Computed values

HSE06 run on MgO, Fe_Mg, charge +1, spin 5/2, about Oh symmetry, nucleus: O with 1 Fe at 2.05 Å and 5 Mg at 2.12 to 2.18 Å, 2.05 Å from the atom with the most spin, mean of 6 alike finished: PAW-sphere p spin population of the atom = 0.093 electrons
HSE06 run on c-BN, Mn_B, charge +2, spin 1, about Td symmetry, nucleus: N with 3 B at 1.58 Å and 1 Mn at 1.73 Å, 1.73 Å from the atom with the most spin, mean of 4 alike finished: PAW-sphere p spin population of the atom = -0.066 electrons
HSE06 run on monoclinic HfO2, substitutional Tc impurity at the Hf site, charge +1, spin 1, about C1 symmetry, nucleus: O with 1 Tc at 1.97 Å and 2 Hf at 2.11 to 2.15 Å, 1.97 Å from the atom with the most spin finished: PAW-sphere p spin population of the atom = 0.072 electrons
HSE06 run on wurtzite GaN (P63mc), Be on Ga's site next to a vacancy of N, charge +1, spin 1/2, about C3v symmetry, nucleus: N with 4 Ga at 1.90 to 1.98 Å, 1.9 Å from the atom with the most spin, mean of 6 alike (remark: this charge is never the stable one) finished: PAW-sphere p spin population of the atom = 0.015 electrons